First-principles data

a-HfO₂ (F coverage: 6.7 nm⁻²), reaction MoO2Cl2 → MoO2Cl* + Cl* (with one of the surface's O pulled off it and onto the Mo in the product's settled form), A = 1.19 nm² per cell | HSE06-D3(BJ)//r²SCAN+rVV10 (remark: not checked against measurements; one patch of a glass that a learned potential made; the slab has a lower form) | annealed-surface reaction energy, separated reactants to adsorbed products -2.12 eV
bare TiN(100) slab, reaction Hf(MeCp)2Me2 → Hf(MeCp)Me2* + MeCp* (Hf(MeCp)2Me2 = dimethylbis(methylcyclopentadienyl)hafnium), A = 1.78 nm² per cell | r²SCAN+rVV10 (remark: this method missed its lab check on barriers) | energy barrier with respect to the adsorbed state 1.42 eV | TS energy relative to separated reactants 0.20 eV